Cu6InBi (Pmm2) by PBE+D3 => density of states within about 0.2 eV of the Fermi level 0.275 states/eV per atom
InBaF3 (Pm-3m), using the LiBaF3 cell parameters by GGA-PBEsol => density of states within about 0.2 eV of the Fermi level 0.667 states/eV per atom